First-principles data

crystal & system & theory & remark & result \\
\hline
amorphous HfO2 film surface with an areal OH density of 6.7/nm² & reaction O-H* + Hf(NMe2)4 → O-Hf(NMe2)3* + HNMe2 (Hf(NMe2)4 = tetrakis(dimethylamido)hafnium) at a full inhibitor layer of butanethiol (bound by BuSH + OH* → C4H9S* + H2O; 3.3 per nm²), less one molecule per cell,, A = 1.19 nm² per cell & optB88-vdW//r2SCAN+rVV10 & not checked against measurements; an unconfirmed saddle; one patch of a glass that a learned potential made & transition-state energy (relative to the separated reactants) -1.25 eV; shift of the transition-state energy by the inhibitor (inhibited less uninhibited surface, each at its best site) 0.77 eV \\
bare Mo(110) & reaction [C5H7O2]* + MoO2Cl2 → Cl* + [C5H7O2]MoO2Cl* at a full inhibitor layer of acetylacetone (enol) (bound by Hacac → C5H7O2* + ½ H2; 3.3 per nm²), 1.54 nm² cell & rev-vdW-DF2//r2SCAN+rVV10 & not checked against measurements; an unconfirmed saddle & transition-state energy (relative to the separated reactants) 0.86 eV \\
methylated amorphous SiO2 (a model of SiOCH), with 2.8 Si-CH3 and 1.4 OH per nm² & reaction C-H* + RuO4 → C-(RuO4·H)* at a full inhibitor layer of HCOOH (bound by HCOOH + OH* → CHO2* + H2O; 1.4 per nm²), 1.45 nm² cell & rev-vdW-DF2//r2SCAN+rVV10 & not checked against measurements; one patch of a glass that a learned potential made; the slab may have a lower form & transition-state energy (relative to the separated reactants) 0.88 eV; activation barrier (from the adsorbed state) 1.27 eV; shift of the transition-state energy by the inhibitor (inhibited less uninhibited surface, each at its best site) 0.05 eV; reaction energy (from the separated reactants to the adsorbed products) -0.93 eV \\
a-Si3N4 slab terminated by NH2 (4.3 nm⁻²) and NH (4.3 nm⁻²) & reaction N-H* + MoCl5 → N-MoCl4* + HCl at a full inhibitor layer of hexafluoroacetylacetone (enol) (bound by Hhfac + NH2* → C5HO2F6* + NH3; 1.7 per nm²), A = 1.16 nm² per cell & rev-vdW-DF2//r2SCAN+rVV10 & not checked against measurements; its edge-sharing tetrahedra may be unusually reactive; one patch of a glass that a learned potential made; the slab has a lower form & transition-state energy (relative to the separated reactants) 0.92 eV; activation barrier (from the adsorbed state) 1.42 eV; shift of the transition-state energy by the inhibitor (inhibited less uninhibited surface, each at its best site) 1.76 eV; reaction energy (from the separated reactants to the adsorbed products) 0.56 eV; reaction energy (from the separated reactants to the separated products) 0.31 eV \\
amorphous Ta2O5 with 4.7 OH per nm² & reaction Ru(tmm)(CO)3 → Ru(tmm)(CO)2* + CO (Ru(tmm)(CO)3 = tricarbonyl(trimethylenemethane)ruthenium) at a full inhibitor layer of bis(dimethylamino)dimethylsilane (bound by SiMe2(NMe2)2 + H* → SiC4H12N* + C2H7N; 3.1 per nm²), less one molecule per cell,, 1.27 nm² cell & rev-vdW-DF2//r2SCAN+rVV10 & not checked against measurements; one patch of a glass that a learned potential made; other bonds change too; the slab has a lower form & transition-state energy (relative to the separated reactants) 1.46 eV; activation barrier (from the adsorbed state) 1.87 eV; shift of the transition-state energy by the inhibitor (inhibited less uninhibited surface, each at its best site) 0.57 eV; reaction energy (from the separated reactants to the adsorbed products) 1.16 eV; reaction energy (from the separated reactants to the separated products) 1.26 eV \\
hydroxylated m-ZrO2(-111) with 4.5 bridging OH/nm² & reaction O-H* + Ru(tmm)(CO)3 → O-Ru(CO)3(tmm·H)* (Ru(tmm)(CO)3 = tricarbonyl(trimethylenemethane)ruthenium) at a full inhibitor layer of butanethiol (bound by BuSH + OH* → C4H9S* + H2O; 3.0 per nm²), A = 1.33 nm² per cell & r2SCAN+rVV10 & not checked against measurements & transition-state energy (relative to the separated reactants) 0.59 eV; activation barrier (from the adsorbed state) 1.42 eV; shift of the transition-state energy by the inhibitor (inhibited less uninhibited surface, each at its best site) 0.36 eV \\
clean Cu(111) surface & reaction RuO4 → RuO3* + O* at a full inhibitor layer of HCOOH (bound by HCOOH → CHO2* + ½ H2; 6.7 per nm²), A = 1.48 nm² per cell & r2SCAN+rVV10 & not checked against measurements; a surface atom is drawn up, over an unknown barrier; an unconfirmed saddle; the inhibitors move aside, over an unknown barrier & transition-state energy (relative to the separated reactants) -0.30 eV; activation barrier (from the adsorbed state) 1.29 eV; shift of the transition-state energy by the inhibitor (inhibited less uninhibited surface, each at its best site) 2.51 eV \\
wurtzite-type CoO(0001) surface with a bridging OH coverage of 5.7 nm⁻² (model of the native oxide of Co) & reaction [C4H9S]* + HfCl4 → Cl* + [C4H9S]HfCl3 at a full inhibitor layer of butanethiol (bound by BuSH + OH* → C4H9S* + H2O; 5.7 per nm²), less one molecule per cell,, A = 1.40 nm² per cell & optB88-vdW//r2SCAN+rVV10 & not checked against measurements; from a constrained structure, not a true saddle; the constraint may raise the top; the products lie above the transition state; this method nearly closes the oxide's gap & transition-state energy (relative to the separated reactants) 0.48 eV \\
amorphous Al2O3 with 7.2 OH per nm² & reaction [C2H3O2]* + WF6 → F* + [C2H3O2]WF5* at a full inhibitor layer of acetic acid (bound by AcOH + OH* → C2H3O2* + H2O; 5.4 per nm²), less one molecule per cell,, 1.11 nm² cell & optB88-vdW//r2SCAN+rVV10 & not checked against measurements; one patch of a glass that a learned potential made; the reference layer relaxed to a lower form; the slab has a lower form & transition-state energy (relative to the separated reactants) 0.07 eV; activation barrier (from the adsorbed state) 0.73 eV; reaction energy (from the separated reactants to the adsorbed products) -0.14 eV \\
clean Ru(0001) surface & reaction [C4H9S]* + Ru(EtCp)2 → EtCp* + [C4H9S]Ru(EtCp) (Ru(EtCp)2 = bis(ethylcyclopentadienyl)ruthenium) at a full inhibitor layer of butanethiol (bound by BuSH → C4H9S* + ½ H2; 5.7 per nm²), less one molecule per cell,, A = 1.57 nm² per cell & optB88-vdW//r2SCAN+rVV10 & not checked against measurements; an inhibitor lifts off the surface, over an unknown barrier; includes a rearrangement of the surface; its electronic state is in doubt; the top may be a constrained point on the way into the layer & transition-state energy (relative to the separated reactants) 2.02 eV \\
TiN(111) with a full monolayer of O at the next-layer N lattice sites and 1/3 ML H bonded to O & reaction O-H* + HfCl4 → O-HfCl3* + HCl at a full inhibitor layer of trimethoxy(propyl)silane (bound by Si(nPr)(OMe)3 + H* → SiC5H13O2* + CH4O; 1.8 per nm²), less one molecule per cell,, A = 1.62 nm² per cell & r2SCAN+rVV10 & not checked against measurements & transition-state energy (relative to the separated reactants) -0.93 eV; activation barrier (from the adsorbed state) 0.64 eV; shift of the transition-state energy by the inhibitor (inhibited less uninhibited surface, each at its best site) 0.16 eV; reaction energy (from the separated reactants to the adsorbed products) -1.76 eV; reaction energy (from the separated reactants to the separated products) -1.37 eV \\
vitreous Si2N2O & reaction Si-N + H2 → Si-H + H-N of one molecule with one Si-N bond, breaking one 1.77 Å bond, chosen for its low saddle-point energy, between an attacked Si with 4 N ligands and a leaving N linking 3 Si at 120° and 132° to the bond & rev-vdW-DF2 on r2SCAN+rVV10 geometries & barely checked against measurements; a learned potential made the glass; other bonds change too; probably about 0.2 eV too low, to judge by coupled cluster on molecules; the highest of 2 saddles & transition-state energy (relative to the free gas and the empty glass) 1.23 eV; activation barrier (from the molecule's lowest state beside the bond) 0.66 eV \\
a-SiO2 with OH:Si = 1:6 (Si36O75H6 cell) & reaction Si-O + NH3 → Si-NH2 + H-O of one molecule with one Si-O bond, single 1.63 Å bond picked for low TS energy, attacked Si 4-fold coordinated by O, leaving O 2-fold coordinated by Si, bond angle at that O 138° & PBE0-D3(BJ) on r2SCAN+rVV10 geometries & barely checked against measurements; the glass is a bond-switching model; probably about 0.2 eV too low, to judge by coupled cluster on molecules & transition-state energy (relative to the free gas and the empty glass) 0.24 eV; activation barrier (from the molecule's lowest state beside the bond) 0.78 eV \\
vitreous MgSiO3 & reaction Si-O + H2O → Si-OH + H-O of one molecule with one Si-O bond, one 1.71 Å bond screened for low product energy, nearest neighbours 4 O for the attacked Si and 2 Si plus 1 Mg for the leaving O, whose remaining bonds lie 112° and 112° from this one & rev-vdW-DF2 on r2SCAN+rVV10 geometries & barely checked against measurements; a learned potential made the glass; other bonds change too; probably about 0.2 eV too low, to judge by coupled cluster on molecules; the search is unsure in glasses with a metal; counted from a lower form of the glass & transition-state energy (relative to the free gas and the empty glass) 2.00 eV \\
disordered RuO2 layer on Ru(0001), with 3.8 OH per nm² (a model of ruthenium's native oxide) & reaction [C2H3O2]* + Ru(tmm)(CO)3 → [C2H3O2]Ru(tmm)(CO)2* + CO (Ru(tmm)(CO)3 = tricarbonyl(trimethylenemethane)ruthenium) at a full inhibitor layer of acetic acid (bound by AcOH + OH* → C2H3O2* + H2O; 3.8 per nm²), 1.57 nm² cell & r2SCAN+rVV10 & not checked against measurements; an unconfirmed saddle; one patch of a glass that a learned potential made & transition-state energy (relative to the separated reactants) 1.11 eV; activation barrier (from the adsorbed state) 1.98 eV \\
clean Pt(111) surface & reaction MoCl5 → MoCl4* + Cl* at a full inhibitor layer of 3-hexyne (bound by hexyne → C6H9* + ½ H2; 3.0 per nm²), A = 1.67 nm² per cell & optB88-vdW//r2SCAN+rVV10 & not checked against measurements; a surface atom is drawn up, over an unknown barrier; an unconfirmed saddle & transition-state energy (relative to the separated reactants) 0.51 eV; shift of the transition-state energy by the inhibitor (inhibited less uninhibited surface, each at its best site) 2.85 eV \\
clean W(110) surface & reaction MoCl5 → MoCl4* + Cl* at a full inhibitor layer of 1,2,4-triazole (bound by triazole → C2H3N3*; 2.7 per nm²), A = 1.48 nm² per cell & rev-vdW-DF2//r2SCAN+rVV10 & not checked against measurements; an unconfirmed saddle; the inhibitors move aside, over an unknown barrier & transition-state energy (relative to the separated reactants) -3.03 eV; shift of the transition-state energy by the inhibitor (inhibited less uninhibited surface, each at its best site) 3.11 eV \\
clean Co(0001) surface & reaction Hf(NMe2)4 → Hf(NMe2)3* + NMe2* (Hf(NMe2)4 = tetrakis(dimethylamido)hafnium) at a full inhibitor layer of acetylacetone (enol) (bound by Hacac → C5H7O2* + ½ H2; 2.7 per nm²), less one molecule per cell,, A = 1.47 nm² per cell & rev-vdW-DF2//r2SCAN+rVV10 & not checked against measurements; an unconfirmed saddle; the inhibitors move aside, over an unknown barrier & transition-state energy (relative to the separated reactants) -0.12 eV; activation barrier (from the adsorbed state) 0.26 eV \\
Si(100)-(2×1), with one H on each dimer atom & reaction Si-H* + Hf(NMe2)4 → Si-Hf(NMe2)3* + HNMe2 (Hf(NMe2)4 = tetrakis(dimethylamido)hafnium) at a full inhibitor layer of butylphosphonic acid (bound by BuPO3H2 + H* → PC4H10O3* + H2; 5.1 per nm²), 1.18 nm² cell & r2SCAN+rVV10 & not checked against measurements; a surface atom is drawn up, over an unknown barrier; from a constrained structure, not a true saddle; its electronic state is in doubt; other bonds change too & transition-state energy (relative to the separated reactants) 5.83 eV; activation barrier (from the adsorbed state) 6.57 eV \\
hydrogenated amorphous silicon carbon nitride (SiCN:H) with 39 at.% H (model composition Si36N22C28H54) & reaction Si-CH3 + CH3OH → Si-OCH3 + CH4 of one molecule with one Si-CH3 bond, mean value for 3 representative bonds & r2SCAN+rVV10 & barely checked against measurements; the glass is a bond-switching model; probably about 0.2 eV too low, to judge by coupled cluster on molecules & transition-state energy (relative to the free gas and the empty glass) 1.78 eV; activation barrier (from the molecule's lowest state beside the bond) 2.41 eV \\
hydrogen-free a-SiOC containing 9 at.% carbon (Si42C10O64 cell) & reaction Si-O + H2O → Si-OH + H-O of one molecule with one Si-O bond, single 1.67 Å bond picked for low TS energy, attacked Si 4-fold coordinated by O, leaving O 2-fold coordinated by Si, bond angle at that O 133° & r2SCAN on r2SCAN+rVV10 geometries & barely checked against measurements; the glass is a bond-switching model; probably about 0.2 eV too low, to judge by coupled cluster on molecules & transition-state energy (relative to the free gas and the empty glass) -0.01 eV \\
P-doped silica glass (PSG, atomic P/Si = 1/8, Si32P4O74 supercell) & reaction P=O + HF → P(F)-OH of one molecule with one P=O bond, mean value for 3 representative bonds & rev-vdW-DF2 on r2SCAN+rVV10 geometries & barely checked against measurements; the glass is a bond-switching model; probably about 0.2 eV too low, to judge by coupled cluster on molecules & transition-state energy (relative to the free gas and the empty glass) 0.56 eV; activation barrier (from the molecule's lowest state beside the bond) 1.16 eV \\